First-principles data

| compound | space group | system | theory | remark | result |
|---|---|---|---|---|---|
| monoclinic AgGeSiP3 | No. 8 | Fe substitutional on Ge, 25% Fe | DFT-PBEsol | - | D(E) averaged from about 0.4 eV below to about 0.4 eV above EF 0.253 states/eV per atom; DOS spin polarization near EF 2.17 % |
| trigonal TiVMo2N4 | No. 156 | Mn substitutional on vanadium, 1 in 4 | r²SCAN+rVV10 | doubtful: the cells may differ in a second way, such as a distortion that only some of them made, so their differences needn't come from the stated change | D(E) averaged from about 0.4 eV below to about 0.4 eV above EF 0.448 states/eV per atom |
| Heusler FeCo2Ge | Fm-3m | Sn substituting for Co, 1 in 16 | optB88-vdW | - | D(E) averaged from about 0.4 eV below to about 0.4 eV above EF 1.150 states/eV per atom; DOS spin polarization near EF -65.21 %; total spin magnetic moment of the cell 41.24 μ_B; largest atomic spin magnetic moment 2.778 μ_B |
| LaPt4Zn6 | P-6m2 | - | N12 | - | D(E) averaged from about 0.4 eV below to about 0.4 eV above EF 0.372 states/eV per atom |